| Compound | Space group | Method | Result |
|---|---|---|---|
| Sc₂NiCu | P2₁/m, no. 11 | r2SCAN | ρ 5.19 g/cc; energy relative to the most stable decomposition products 13 meV/atom; crystal binding energy relative to isolated atoms 4.51 eV atom⁻¹; density of states at the Fermi level 0.66 per eV per atom |
| Ag₂CdSnTe₄ | I4̄2m, no. 121 | r²SCAN+rVV10 | ρ 5.97 g/cc; energy relative to the most stable decomposition products 26 meV/atom; crystal binding energy relative to isolated atoms 2.87 eV atom⁻¹ |